Computed values

a Ge dangling bond (backed by three Ge) near the interface of HfO2 on Ge(001), 0.6 Å into the Ge from interface 1, the upper (001) face of Ge against HfO2, total charge 0, reaction: Ge-H → H in one of that atom's back bonds by HISS (remark: one path at one site in one model; the bonds that change differ from those named; the reactants have a lower arrangement; not checked against measurements) → energy of the initial state relative to the neutral passivated site alone 0.19 eV
hydroxylated (101) face of α-cristobalite SiO₂ with 4.9 OH nm⁻² present as single silanols, band of the O-H stretch of hydrogen-bonded OH bonded to Si (the higher in wavenumber of 2 such; one mode per cell) at the reacting site after the step O-H* + Hf(OiPr)4 → O-Hf(OiPr)3* + iPrOH, cell covering 1.6 square nanometres by DFT-PBEsol (remark: such values missed their lab check in r2SCAN+rVV10; another conformer than in r2SCAN+rVV10; the product may have lower forms) → harmonic vibrational frequency 3299 1/cm
atomic F adsorbed on Si-terminated tetragonal WSi2(112) precovered with 14.5 Si per nm², 1.24 nm² cell by RPBE//rev-vdW-DF2 (remark: the same calculation in rev-vdW-DF2 missed its lab check on clean surfaces; the surface itself rearranges; the search may have missed a lower arrangement of the layer) → E_ads (negative if bound) -5.21 eV, E_ads − E_ads(clean surface), positive if weaker 0.05 eV
clean Cu(111), O atom (bonded to C and Si, and to Cu of the surface; one of 2 alike) of intact adsorbed SiMe(OMe)3, at a coverage of 1.14/nm² by RPBE ΔSCF on r²SCAN+rVV10 geometries (remark: its lab check passed, but had no case like this; the hole is probably overscreened in this small cell) → binding energy of the O 1s photoemission line (zero at the Fermi level, calibrated using one measured line) 532.89 eV